DFT results

When a (010)-oriented surface of intermetallic IrPt (Pmmn, No. 59) (film thickness 11.6 Å) is calculated with GGA-PBE, the DOS within ~0.2 eV of E_F is 1.429 states/eV per atom.
When a (112̄0)-oriented surface of niobium vanadium nitride (Nb₃VN₄) (P6̄m2, No. 187) (film thickness 4.4 Å) is calculated with r²SCAN, the DOS within ~0.2 eV of E_F is 0.661 states/eV per atom.